When a (010)-oriented surface of CsLaTe3Zn [Cmcm] is calculated with r2SCAN+rVV10, the ionization potential is 3.36 eV. When NiAs-type nickel monotelluride [P63/mmc] is calculated with r2SCAN+rVV10, the shear modulus is 36 GPa and the Young's modulus is 98 GPa.